{"compound": "V2Sc2C3", "space_group": "No. 12", "method": "r2SCAN meta-GGA", "electron occupation of the 3d subshell per scandium atom": 1.8, "electron occupation of the 3d subshell per vanadium atom": 3.8, "occupied V 3d band center relative to the Fermi level [eV]": -2.55, "electron occupation of the 2p subshell per carbon atom": 3.4, "occupied C 2p band center relative to the Fermi level [eV]": -3.17}
{"compound": "Ti6RhS12", "space_group": "No. 12", "method": "r2SCAN meta-GGA", "ħω_p [eV]": 1.76, "rms band velocity at the Fermi level [×10⁵ m/s]": 2.77, "electrical resistivity times electron MFP [×10⁻¹⁶ Ω m²]": 47.5, "ωp,min [eV]": 1.42, "maximum Drude plasma frequency [eV]": 1.93, "ρλ product along the best axis [×10⁻¹⁶ Ω m²]": 41.0}
{"compound": "Cd2BiK3O6", "space_group": "No. 12", "method": "r2SCAN meta-GGA", "minimum Bi–O interatomic distance [Å]": 2.15, "minimum Cd–O interatomic distance [Å]": 2.35, "minimum K–O interatomic distance [Å]": 2.66}
{"compound": "Pd6YSb", "space_group": "No. 123", "method": "r2SCAN meta-GGA", "formation energy from the elements [eV per atom]": -0.61}
{"compound": "RhPt2S4", "space_group": "No. 74", "method": "HSE06 hybrid DFT", "calculated bandgap energy [eV]": 0.00}
{"compound": "Au3Sr2", "space_group": "No. 71", "method": "r2SCAN meta-GGA", "electron occupation of the 5d subshell per gold atom": 9.8, "occupied Au 5d band center relative to the Fermi level [eV]": -4.50}
{"compound": "PaSrCs2Se4", "space_group": "No. 10", "method": "r2SCAN+rVV10 shifted to the HSE06 gap", "n (λ = 589 nm, E at 42° to c)": 2.14, "refractive index n along [010] at λ = 589 nm": 2.22, "refractive index n at 25° from [100] (λ = 589 nm)": 2.25}
{"compound": "Al3PtNb12", "space_group": "No. 47", "method": "r2SCAN meta-GGA", "Nb 4d projected DOS at the Fermi level (states/eV per Nb atom)": 1.22, "Pt 5d projected DOS at the Fermi level (states/eV per Pt atom)": 0.31, "Al 3p projected DOS at the Fermi level (states/eV per Al atom)": 0.32}
{"compound": "IrSr2Ba", "space_group": "No. 63", "method": "r2SCAN+rVV10", "reflectance at a wavelength of 450 nm [%]": 44, "reflectance at a wavelength of 550 nm [%]": 47, "reflectance at a wavelength of 633 nm [%]": 47, "reflectance at a wavelength of 650 nm [%]": 46}
{"compound": "Au3Pt2Sc3", "space_group": "No. 189", "method": "r2SCAN meta-GGA", "remark": "metallic, and in good metals electrons carry most of the heat", "bulk-to-shear modulus ratio": 2.79, "longitudinal sound velocity vL [km s⁻¹]": 3.89, "S-wave velocity VS [km s⁻¹]": 1.92, "Debye sound velocity vD [km s⁻¹]": 2.15, "Debye temperature [K]": 242, "lower limit of lattice thermal conductivity [W/m·K]": 0.61}
{"compound": "TiRbCs2F6", "space_group": "No. 2", "method": "r2SCAN+U", "ΔE_hull [meV/atom]": 0.0, "crystal density [g/cm^3]": 4.24}
{"compound": "Co3(SeO3)3·H2O", "space_group": "No. 2", "method": "r2SCAN+U", "electron occupation of the 2p subshell per oxygen atom": 5.0, "centre of gravity of the occupied O 2p states with respect to the top of the valence band [eV]": -3.59}
{"compound": "La2HBr3", "space_group": "No. 12", "method": "r2SCAN+rVV10", "formation energy from the elements [eV per atom]": -1.72}
{"compound": "TiGaSbO6", "space_group": "No. 102", "method": "r2SCAN meta-GGA", "modulus of elasticity in shear [GPa]": 114, "modulus of elasticity in tension [GPa]": 291, "Poisson's ratio": 0.28, "crystal density [g/cm^3]": 5.81, "modulus of hydrostatic compression [GPa]": 218, "Ranganathan–Ostoja-Starzewski anisotropy index": 1.2}
{"compound": "CuCo2La", "space_group": "No. 59", "method": "r2SCAN meta-GGA", "ħω_p [eV]": 2.60, "rms band velocity at the Fermi level [×10⁵ m/s]": 3.12, "electrical resistivity times electron MFP [×10⁻¹⁶ Ω m²]": 25.6, "ωp,min [eV]": 1.30, "maximum Drude plasma frequency [eV]": 3.48, "ρλ product along the best axis [×10⁻¹⁶ Ω m²]": 16.2}
{"compound": "Li2PoO3", "space_group": "No. 67", "method": "r2SCAN+rVV10", "mean Li Bader volume [Å^3]": 3.0, "mean Po Bader volume [Å^3]": 23.2, "mean O Bader volume [Å^3]": 17.4}
{"compound": "Sn2IrSc", "space_group": "No. 63", "method": "r2SCAN meta-GGA", "unscreened intraband plasma energy [eV]": 2.84, "lowest bare plasma energy over all polarisations [eV]": 2.53, "lowest plasmon excitation energy [eV]": 15.60, "fraction of incident sunlight absorbed by an opaque specimen [%]": 45, "T_lum (film thickness 10 nm) [%]": 22, "spectral width of the hyperbolic regime [eV]": 0.00}
{"compound": "La2MgBi5", "space_group": "Cmmm", "method": "r2SCAN+rVV10", "mean La Bader volume [Å^3]": 23.8, "mean Mg Bader volume [Å^3]": 10.0, "mean Bi Bader volume [Å^3]": 36.6}
{"compound": "GaZn2Co", "space_group": "No. 59", "method": "r2SCAN meta-GGA", "electric field gradient Vzz at Co [×10²¹ V/m²]": 2.14, "ηQ(Co)": 0.65, "Co quadrupolar coupling magnitude [MHz]": 21.7, "Co NQR frequency ν_NQR (highest line) [MHz]": 4.44, "electric field gradient Vzz at Zn [×10²¹ V/m²]": 1.82, "ηQ(Zn)": 0.65}
{"compound": "PdNiRb2Cl6", "space_group": "No. 225", "method": "r2SCAN+U", "Ni local moment [μB]": 1.54, "Pd local moment [μB]": -1.14, "Cl local moment [μB]": -0.05}
{"compound": "CdHfB2O6", "space_group": "No. 148", "method": "r2SCAN shifted to the HSE06 gap", "long-wavelength refractive index": 1.83, "ε∞": 3.35, "real refractive index (589 nm)": 1.85, "long-wavelength refractive-index anisotropy": 0.074, "birefringence (λ = 589 nm)": 0.077, "Vd": 53}
{"compound": "HfIr3B4", "space_group": "P63/m", "method": "r2SCAN meta-GGA", "elastic constant C11 [GPa]": 427, "elastic constant C12 [GPa]": 151, "elastic constant C13 [GPa]": 237, "elastic constant C33 [GPa]": 425, "elastic constant C44 [GPa]": 107}
{"compound": "W2TeS3", "space_group": "No. 187", "method": "r2SCAN+rVV10", "formation energy from the elements [eV per atom]": -0.64}
{"compound": "C5H7NO3", "space_group": "No. 43", "method": "r2SCAN+rVV10", "electron effective mass along the c axis [m0]": 12, "electron effective mass along the a axis [m0]": 13, "b-axis electron effective mass [m0]": 27}